First-principles data

Q: What does r²SCAN give for Sn$_2$Ru$_2$Sc (No. 59)?
A: The average atomic basin volume of scandium from Bader analysis is 10.8 Å3, the average atomic basin volume of ruthenium from Bader analysis is 21.3 Å3 and the average atomic basin volume of tin from Bader analysis is 21.1 Å3.

Q: What does HSE give for PtCOCl$_2$ (No. 84)?
A: The calculated lowest direct bandgap is 2.82 eV, the calculated E$_g$ (with SOC) is 2.81 eV and the calculated spin-orbit-corrected direct band-gap energy is 2.81 eV.